First-principles data

Compound  Symmetry  Functional  Remark  Energy of mixing from GaAs and GaN in the F-43m structure [meV/atom]
Ga$_{4}$AsN$_{3}$  P$\bar{4}$3m  HSE06 hybrid DFT  doubtful: it includes the strain energy of another functional's geometry  318.8
Ga2AsN  P-4m2  WC  doubtful: it includes the strain energy of another functional's geometry  321.1